Computed values

According to TM, V3S4 [C2/m] (remark: doubtful: it includes the strain energy of another functional's geometry) has an E_f of -1.14 eV atom⁻¹.
According to HSE06, a (100) film of BaCuSF (about 8 Å thick, with H for the outermost F) has a calculated minimum vertical band gap of 2.861 eV.
According to WC, In incorporated on the Ga sublattice (site 1 of 4) in La2AgGa10 [C2/m] (1 of 40 replaced) (remark: doubtful: it includes the strain energy of another functional's geometry) has a substitution energy of 0.38 eV.
According to r2SCAN, ScAl5As5Se [P1] has an aggregate compressional wave velocity V_P of 5.866 km/s, a transverse sound velocity v_t of the polycrystalline aggregate of 3.412 km/s and a θ_D^el of 423.5 K.
At the PBEsol level, Na3WO3F3 [R3] (remark: doubtful) shows a directionally averaged hole effective mass (harmonic mean) of 9.160 m_e.
According to PBEsol, PtCu2Ni4 [P-1] has a net spin moment of 0.30 Bohr magnetons per atom.
At the HSE06 level, MnSbS2Cl [Pnma] (remark: not the ground state) shows a net spin moment of 1.00 Bohr magnetons per atom.
At the PET-OMAD-S (machine-learned potential) level, ordered IrSbSe0.5S0.5 [P2_1] shows a V/N of 19.0 Å³ per atom.